Simulation summary

NiAs-type VP / DFT (r2SCAN) (remark: metallic, and in good metals electrons carry most of the heat) / Pugh's ductility index (B/G) 1.11 / longitudinal wave velocity 7.45 km/s / vt 4.77 km/s / average sound velocity 5.24 km/s / Debye characteristic temperature 647 K / κph,min 1.6 W m⁻¹ K⁻¹
Mg5AuZn4 [P4/mmm] / DFT (r2SCAN) / interband contribution to ε2 at 3 eV 5.9 / interband contribution to ε2 at 5 eV 1.6
La2FeGaO6 [P2_1/c] / r²SCAN+U / electron effective mass 11.00 mₑ
CeIr3Si2 [Imma] / DFT (r2SCAN) / electronic density of states N(EF) with SO coupling 0.53 per eV per atom
TaPd5Pt2 [Pbam] / DFT (r2SCAN) / unscreened Drude plasma energy 3.67 eV / lowest principal unscreened plasma frequency 2.96 eV / lowest-energy plasmon 22.25 eV / LSPR quality factor −ε′/ε″ (λ = 633 nm) 0.24 / total solar absorptance of an opaque surface 34 % / T_lum (film thickness 10 nm) 15 %
IrSnGe [F-43m] / DFT (r2SCAN) / modulus of rigidity 25.3 GPa / Young's modulus (Y) 71.5 GPa / Poisson's coefficient ν 0.41 / density 10.9 g/cm^3 / bulk modulus of elasticity 139 GPa / universal anisotropy index (5G_V/GR + KV/KR − 6) 0.12
Fr2PdS2 [Immm] / r²SCAN+rVV10 / nearest-neighbour bond length d(Pd–S) 2.40 Å / nearest-neighbour bond length d(Fr–S) 3.56 Å
C10H8Hg2N6S4 [C2/c] / r²SCAN+rVV10 shifted to the HSE06 gap / refractive index extrapolated to infinite wavelength 1.93 / electronic dielectric constant 3.72 / refractive index at a wavelength of 589 nm 1.99 / double refraction at long wavelengths 0.157 / Δn at 589 nm 0.189 / V-number 20
CaIrSi3 [I4mm] / DFT (r2SCAN) / Ca 3d projected DOS at the Fermi level (states/eV per Ca atom) 0.24 / Ir 5d projected DOS at the Fermi level (states/eV per Ir atom) 0.35 / Si 3p projected DOS at the Fermi level (states/eV per Si atom) 0.28
Ba2Zn2As2O [P6_3/mmc] / DFT (r2SCAN) / 5p-projected electron count per Ba site in the occupied bands 5.9 / occupied Ba 5p band centre relative to the VBM -12.57 eV / 3d-projected electron count per Zn site in the occupied bands 10 / occupied Zn 3d band centre relative to the VBM -6.81 eV / 4s-projected electron count per As site in the occupied bands 1.8 / occupied As 4s band centre relative to the VBM -10.01 eV
Ca3Fe2Ge3O12 garnet / r²SCAN+U / magnetic moment per atom 0.00 μ_B/atom
HfFeSi2 [Immm] / DFT (r2SCAN) / bulk elastic modulus 151 GPa
Cs2AgPbF6 [Fm-3m] / DFT (r2SCAN) / formation energy -2.40 eV atom⁻¹
YRh4Ag [F-43m] / DFT (r2SCAN) / g(EF) 1.09 per eV per atom
Ca2Ni4Ge3 [Cmce] / DFT (r2SCAN) / plasma energy ħω_p 3.51 eV / rms band velocity at the Fermi level 3.58 ×10⁵ m/s / resistivity–mean free path product (ρλ) 15.7 ×10⁻¹⁶ Ω m² / lowest Drude plasma frequency 3.29 eV / ωp,max 3.86 eV / product of resistivity and electron mean free path along the most favourable axis 14.0 ×10⁻¹⁶ Ω m²
Li4Ni3Fe3Sn2O16 [Cm] / r²SCAN+U / average volume per atom 10.1 A^3/atom